Task: estimate the EV93 result for BaSrAuSb in No. 216 (remark: doubtful).
Answer: average ε∞ 17.89 and directionally averaged long-wavelength refractive index 4.230

Task: estimate the DFT-PBEsol result for MgCd2HgSe4 in No. 121 (remark: doubtful).
Answer: average ε∞ 7.934, orientation-averaged phonon thermal conductivity at 300 K 2.113 W/m·K, lattice thermal conductivity κ⊥ (normal to c) at 300 K 2.159 W/m·K and mean phonon thermal conductivity κph at 300 K, excluding phonon-isotope scattering 2.126 W/m·K

Q: What does DFT (LDA) give for Ba2GaNbO6 in No. 225?
A: The average ε∞ is 5.172, the directionally averaged long-wavelength refractive index is 2.274 and the birefringence Δn (ne − no) is 0.000.

Task: estimate the AK13 result for CsRb5OTe2 in Cm.
Answer: average ε∞ 3.161 and directionally averaged long-wavelength refractive index 1.778

Task: estimate the GAM result for Cs2ScAlTe4 in No. 5.
Answer: average ε∞ 4.730 and directionally averaged long-wavelength refractive index 2.175

Q: What does DFT-PBEsol give for Ba5P4 in Cmce (+3% biaxial strain in the (001) plane) (remark: doubtful)?
A: The average ε∞ is 9.919 and the directionally averaged long-wavelength refractive index is 3.150.

Task: estimate the DFT (r2SCAN) result for Au3Al2RhS6 in C2/m.
Answer: average ε∞ 8.709 and directionally averaged long-wavelength refractive index 2.951

Q: What does DFT-PBEsol give for Mg3Hf3Ir3InGa2 in No. 44 (remark: doubtful)?
A: The average ε∞ is 19.39 and the directionally averaged long-wavelength refractive index is 4.404.

Task: estimate the EV93 result for CdAl2SeTe3 in No. 1.
Answer: average ε∞ 6.787 and directionally averaged long-wavelength refractive index 2.605

Q: What does DFT-PBEsol give for GaAl2B2N5 in Cm?
A: The average ε∞ is 5.139 and the directionally averaged long-wavelength refractive index is 2.267.

Task: estimate the DFT-PBEsol result for NaSr2AcTe2Se2 in No. 10 (+1% uniaxial strain along [010]) (remark: doubtful).
Answer: average ε∞ 6.115 and directionally averaged long-wavelength refractive index 2.473

Q: What does DFT-PBEsol give for Sr2AgAuAsPO8 in Amm2?
A: The average ε∞ is 3.944 and the directionally averaged long-wavelength refractive index is 1.986.

Task: estimate the DFT-PBEsol result for Ba3SnTe4 in No. 221 (remark: doubtful).
Answer: average ε∞ 10.11 and directionally averaged long-wavelength refractive index 3.179

Q: What does r²SCAN+D3(BJ) give for Ag7TaO6 in R3 (remark: doubtful)?
A: The average ε∞ is 6.117 and the directionally averaged long-wavelength refractive index is 2.473.

Q: What does r²SCAN+D3(BJ) give for GaAlSe3 in Cc?
A: The average ε∞ is 6.008 and the directionally averaged long-wavelength refractive index is 2.451.

Q: What does AK13 give for LiBC4P4 in No. 215?
A: The average ε∞ is 2.656, the directionally averaged long-wavelength refractive index is 1.630 and the birefringence Δn (ne − no) is 0.000.